Crystal	Space group	Functional	Resistivity times mean free path along worst axis [×10⁻¹⁶ Ω m²]
LaRhIrGe2	#129	r²SCAN	35.4
Pt6Bi2As	#12	r²SCAN	22.3
ZnAl4	#87	r²SCAN	6.41
LaTa2Al4	I4/mmm	r²SCAN	20.5